DFT results

Task: estimate the HISS result for a Si dangling bond (backed by three C) with added OH near the interface of Al2O3 on 4H-SiC(0001) (0.9 Å into the 4H-SiC from interface 1, the Si face, (0001), of 4H-SiC against Al2O3) (remark: one site in one model; the site was built around H, so may be tight; a lower structure may be missing; its depth differs with its charge; not checked against measurements).
Answer: passivation reaction energy (negative if exothermic) exchanging atoms with O2 molecules and H2 molecules (Fermi level at mid-gap of 4H-SiC) -5.50 eV and passivation reaction energy (negative if exothermic) from H2O, releasing 1/2 H2 (Fermi level at mid-gap of 4H-SiC) -2.74 eV

Task: estimate the HISS result for a Ge dangling bond (backed by two Si and one Ge) with added OH near the interface of SiO2 on relaxed Si0.75Ge0.25(001) (d_int = 0.9 Å (in Si0.75Ge0.25, from interface #1)) (remark: one site in one model; the site was built around H, so may be tight; a lower structure may be missing; not checked against measurements).
Answer: passivation reaction energy (negative if exothermic) exchanging atoms with O2 molecules and H2 molecules (Fermi level at mid-gap of Si0.75Ge0.25) -3.70 eV and passivation reaction energy (negative if exothermic) from H2O, releasing 1/2 H2 (Fermi level at mid-gap of Si0.75Ge0.25) -0.94 eV

Task: estimate the HSE06 result for a Ge dangling bond (backed by three O) with added OH near the interface of GeO2 on Ge(001) (3.6 Å from interface 2 on the amorphous GeO2 side) (remark: one site in one model; a nearby site is lower; a lower state of another sort isn't counted; the site was built around H, so may be tight; a lower structure may be missing; not checked against measurements).
Answer: passivation reaction energy (negative if exothermic) exchanging atoms with O2 molecules and H2 molecules (Fermi level at mid-gap of Ge) -3.90 eV and passivation reaction energy (negative if exothermic) from H2O, releasing 1/2 H2 (Fermi level at mid-gap of Ge) -1.29 eV